* ordered GaTe0.5Se0.5 [P63mc], 2D sheet, thickness of 2 layers: PET-MAD-S 1.6+D3(BJ) (machine-learned potential) cleavage energy 0.31 J/m2
* SbScSe2Te [R3m], 2D sheet, layer number N = 1: PBE+D3(BJ) cleavage energy 0.49 J/m2
* Sb2SeTe2 [R3m], 2D sheet, layer number N = 1: PBE+D3(BJ) cleavage energy 0.56 J/m2
* BiSbTe3 [P2/m], 2D sheet, thickness of 2 layers: PBE+D3(BJ) cleavage energy 0.45 J/m2
* B4N3P [R-3m], 2D sheet, layer number N = 1: PET-MAD-S 1.6+D3(BJ) (machine-learned potential) cleavage energy 0.26 J/m2
* ordered W0.5Mo0.5S1.25Se0.75 [Cm], 2D sheet, layer number N = 1: PBE+D3(BJ) cleavage energy 0.54 J/m2
* BO2N [Pmm2], sheet, 2 layers: PBE+D3(BJ) cleavage energy 0.26 J/m2
* TaS2 (tantalum disulfide) [R-3m], 2D sheet, thickness of 2 layers: r2SCAN+D3(BJ) cleavage energy 0.48 J/m2
* MoReS3Se [Pmn21], 2D sheet, thickness of 2 layers: PBE+D3(BJ) cleavage energy 0.61 J/m2
* 4H-gallium selenide, 2D sheet, layer number N = 1: r2SCAN+D3(BJ) cleavage energy 0.26 J/m2
* ordered W0.5Mo0.5S2 [Pmmn], 2D sheet, layer number N = 1: CHGNet 0.3.0+D3(BJ) (machine-learned potential) cleavage energy 0.48 J/m2
* O4Pb3Sn [I4mm], 2D sheet, layer number N = 1: rev-vdW-DF2 cleavage energy 0.33 J/m2
* MoSeTe [P63mc], 2D sheet, layer number N = 1: PET-OMat-S+D3(BJ) (machine-learned potential) cleavage energy 0.60 J/m2
* In4Se3S [C2/m], sheet, 2 layers: PET-MAD-S 1.6+D3(BJ) (machine-learned potential) cleavage energy 0.33 J/m2
* ordered GeS0.5Se0.5 [Pmc21], 2D sheet, layer number N = 1: rev-vdW-DF2 (remark: doubtful) cleavage energy 0.49 J/m2
* 1T-SSeSn, 2D sheet, thickness of 3 layers: PBE+D3(BJ) cleavage energy 0.36 J/m2